Calculated properties

Formula	Symmetry	System	Method	Remark	Result
LuZnSn2	P4/nmm	(100) surface, 4.3 Å film	HSE06	doubtful	density of states within about 0.2 eV of the Fermi level 0.396 states/eV per atom
In2Ga3P5	C2	neutral P interstitial, 30-atom cell, from the pure elements	PBEsol	-	formation energy 3.05 eV
Ni6Zn2C	Fm-3m	(111) surface, 16.6 Å film	vdW-DF2	-	work function 5.43 eV
Mg6Y2Zr	P6/mmm, No. 191	neutral Zr on the Y site, 27-atom simulation cell	PBEsol	-	mean outward shift of the defect site's first shell of neighbours -0.044 Å; largest shift of a host atom 0.112 Å
V2Cr3	I4/mmm	Ta substituting for V, 1 in 10	PBEsol	-	density of states within about 0.4 eV of the Fermi level 0.754 states/eV per atom
Sc4ZrNi2Bi	Fmmm, No. 69	-	mBEEF	-	density of states within about 0.4 eV of the Fermi level 0.993 states/eV per atom
Zr6BiSb	Pm-3	Al substituting for Sb, 1 in 8	SOGGA	-	density of states within about 0.4 eV of the Fermi level 1.335 states/eV per atom
PdPt4Ag3	Amm2, No. 38	-	r2SCAN	-	formation energy -0.05 eV per atom
Hf5TaAg2	P-4m2, No. 115	-	PET-OMAD-S (machine-learned potential)	-	formation energy 0.09 eV per atom
copper(II) metasilicate	Pmma, No. 51	Ge replacing Cu, 1 out of 6	rVV10	not the ground state; doubtful: the cell isn't fully relaxed	net spin moment of the cell 5 μB; largest spin moment on one atom 0.674 μB
In4Bi3	R-3, No. 148	-	r2SCAN+SOC	-	density of states within about 0.4 eV of the Fermi level 0.460 states/eV per atom
MnNi5	-	(10-10) film, film thickness ca. 7 Å, Miller–Bravais indices {11-20} in the underlying hexagonal lattice	PBEsol	-	density of states within about 0.2 eV of the Fermi level 1.583 states/eV per atom; spin polarisation near the Fermi level -54.27 %; largest spin moment on one atom 3.078 μB